Crystal & Symmetry & Case & Theory & Density [g/cm³] & Mean distance to the nearest neighbour [Å] & Lattice constant a [Å] & Lattice constant c [Å] & Mean distance from W to its 4 nearest neighbours [Å] & Mean distance from Mo to its 4 nearest neighbours [Å] \\
\hline
MoWAl$_{2}$N$_{4}$ & P3m1, no. 156 & superlattice with 2/2 periodicity & GGA-PBEsol & 7.317 & 1.900 & 2.980 & 23.01 & 2.078 & 2.058 \\